Calculated properties

At the HSEsol level, TiSiN2O (Cc) (-0.5% uniaxial strain along [001]) shows a computed minimum vertical band gap of 3.780 eV.
At the HSE06@PBE level, Ga1 In1 O3 (R3c, rhombohedral) (-3% biaxial strain in the (11-20) plane) shows a computed minimum vertical band gap of 3.217 eV. In the lab, unstrained Ga1 In1 O3 (β-Ga2O3 type, C2/m) shows a band gap of 3.3 eV (approximate).
According to GFN1-xTB (tight binding), a sheet of Mo2S3Se (+0.75% uniaxial strain along a shortest lattice vector) has a computed minimum vertical band gap of 1.365 eV.
At the GGA-PBEsol level, PbTi2SnO6 (P4/mmm) (at 3 GPa) shows a computed minimum vertical band gap of 1.188 eV.
According to GLLB-SC, Ge1 N4 Si2 (Pm, monoclinic) has a computed minimum vertical band gap of 5.583 eV.
At the r2SCAN+rVV10 level, Hf1 K1 La1 O6 Ti1 (F4̄3m, cubic) (at 12 GPa) shows a computed minimum vertical band gap of 2.981 eV.
At the PBE0@PBE level, B7 In1 N8 (Amm2, orthorhombic) shows a computed minimum vertical band gap of 2.814 eV.
At the GW (G0W0 from PBE) level, Na1 O1 (Immm, orthorhombic) shows a computed minimum vertical band gap of 5.325 eV.
According to GGA-PBEsol, a two-dimensional crystal of Ga1 In2 S1 Se2 (-1.5% uniaxial strain along a shortest lattice vector) has a computed minimum vertical band gap of 1.523 eV.
At the r²SCAN level, a two-dimensional crystal of Bi4 S1 Se5 shows a computed minimum vertical band gap of 1.613 eV.
At the GW (G0W0 from PBE) level, K1 O2 S1 Ta1 (P4/mmm, tetragonal) (at 15 GPa) shows a computed minimum vertical band gap of 1.984 eV.
At the GW (G0W0 from PBE) level, sphalerite (ZnS) shows a computed minimum vertical band gap of 3.417 eV. As measured, it has a band gap of 3.66 eV (β).